Calculated properties

CaPd₂Zn (I4/mmm, no. 139)
functional: r²SCAN
volume per atom: 17.1 A^3/atom

La₃ThSb₂ (P-4m2, no. 115)
functional: r²SCAN
volume per atom: 33.0 A^3/atom

Bi₂TeO₆ (P2₁/c, no. 14)
functional: r²SCAN+D4
static relative permittivity: 62.3
experiment: Bi2TeO6 (phase not stated): static permittivity 56 (ceramic, microwave frequency, sintered in oxygen)

Na₅CaSnSb (Pmm2, no. 25)
functional: r²SCAN+rVV10
total magnetic moment per atom: 0.00 Bohr magnetons per atom